Calculated properties

Within LDA, Y2TaNbO8 (P2) (remark: doubtful: it includes the strain energy of another functional's geometry) is found to have a ΔE_mix vs. P2/c YTaO4 and P2/c YNbO4 of -0.035 meV per atom.